First-principles data

With r2SCAN+rVV10, we obtain for cinnabar (mercuric sulfide) (space group P3121) an electrons' distance to the next band at their edge of 2.03 eV, a holes' least distance to the next band, among the states near their edge of 0.00 eV, a hole mass in the lightest direction of 1.39 mₑ, a hole mass in the heaviest direction of 2.99 mₑ, a distance from the holes' edge to the other spin's of 0.00 eV and a holes' distance to the next band at their edge of 0.27 eV. Calculations on trigonal SrBi2O6 (space group P-31m) with r2SCAN meta-GGA yield an electrons' distance to the next band at their edge of 2.27 eV, a holes' least distance to the next band, among the states near their edge of 0.08 eV, a hole mass in the lightest direction of 2.82 mₑ, a hole mass in the heaviest direction of 9.53 mₑ, a distance from the holes' edge to the other spin's of 0.00 eV and a holes' distance to the next band at their edge of 0.42 eV. Calculations on orthorhombic CaHfO3 (space group Pnma) with r2SCAN meta-GGA yield an electrons' distance to the next band at their edge of 0.15 eV, a holes' least distance to the next band, among the states near their edge of 0.00 eV, a hole mass in the lightest direction of 0.70 mₑ, a hole mass in the heaviest direction of 3.67 mₑ, a distance from the holes' edge to the other spin's of 0.00 eV and a holes' distance to the next band at their edge of 0.05 eV. Calculations on rhombohedral ScInF6 (space group R-3) with r2SCAN+rVV10 yield an electrons' distance to the next band at their edge of 1.15 eV, a holes' least distance to the next band, among the states near their edge of 0.00 eV, a hole mass in the lightest direction of 9.46 mₑ, a hole mass in the heaviest direction of 10.84 mₑ, a distance from the holes' edge to the other spin's of 0.00 eV and a holes' distance to the next band at their edge of 0.07 eV. Calculations on β-NaFeO2-type cadmium germanium nitride with r2SCAN+rVV10 yield an electrons' distance to the next band at their edge of 3.04 eV, a holes' least distance to the next band, among the states near their edge of 0.00 eV, a hole mass in the lightest direction of 0.89 mₑ, a hole mass in the heaviest direction of 3.59 mₑ, a distance from the holes' edge to the other spin's of 0.00 eV and a holes' distance to the next band at their edge of 0.00 eV. Calculations on Na3BiMg2O6 (space group C2/m) with r2SCAN+rVV10 yield an electrons' distance to the next band at their edge of 4.63 eV, a holes' least distance to the next band, among the states near their edge of 0.00 eV, a hole mass in the lightest direction of 3.60 mₑ, a hole mass in the heaviest direction of 6.42 mₑ, a distance from the holes' edge to the other spin's of 0.00 eV and a holes' distance to the next band at their edge of 0.21 eV. With r2SCAN+rVV10, we obtain for gamma-diindium triselenide (space group P61) an electrons' distance to the next band at their edge of 0.60 eV, a holes' least distance to the next band, among the states near their edge of 0.00 eV, a hole mass in the lightest direction of 1.60 mₑ, a hole mass in the heaviest direction of 2.49 mₑ, a distance from the holes' edge to the other spin's of 0.00 eV and a holes' distance to the next band at their edge of 0.15 eV. With r2SCAN meta-GGA, we obtain for Sc2Ge2O7 (space group Fd-3m) an electrons' distance to the next band at their edge of 0.14 eV, a holes' least distance to the next band, among the states near their edge of 0.00 eV, a hole mass in the lightest direction of 2.32 mₑ, a hole mass in the heaviest direction of 2.32 mₑ, a distance from the holes' edge to the other spin's of 0.00 eV and a holes' distance to the next band at their edge of 0.18 eV. Calculations on K2BeO2 (space group P21/c) with r2SCAN meta-GGA yield an electrons' distance to the next band at their edge of 2.26 eV, a holes' least distance to the next band, among the states near their edge of 0.00 eV, a hole mass in the lightest direction of 2.14 mₑ, a distance from the holes' edge to the other spin's of 0.00 eV and a holes' distance to the next band at their edge of 0.01 eV. With r2SCAN+rVV10, we obtain for tetragonal Li2ZnSiTe4 (space group I-4) an electrons' distance to the next band at their edge of 0.97 eV, a holes' least distance to the next band, among the states near their edge of 0.12 eV, a hole mass in the lightest direction of 0.49 mₑ, a hole mass in the heaviest direction of 0.70 mₑ, a distance from the holes' edge to the other spin's of 0.00 eV and a holes' distance to the next band at their edge of 0.19 eV. Calculations on orthorhombic SrLu2S4 (space group Pnma) with r2SCAN+rVV10 yield an electrons' distance to the next band at their edge of 0.73 eV, a holes' least distance to the next band, among the states near their edge of 0.07 eV, a hole mass in the lightest direction of 0.42 mₑ, a hole mass in the heaviest direction of 2.32 mₑ, a distance from the holes' edge to the other spin's of 0.00 eV and a holes' distance to the next band at their edge of 0.20 eV. Calculations on orthorhombic Bi2TiO5 (space group Cmc21) with r2SCAN meta-GGA yield an electrons' distance to the next band at their edge of 0.64 eV, a holes' least distance to the next band, among the states near their edge of 0.13 eV, a hole mass in the lightest direction of 1.15 mₑ, a hole mass in the heaviest direction of 8.24 mₑ, a distance from the holes' edge to the other spin's of 0.00 eV and a holes' distance to the next band at their edge of 0.29 eV.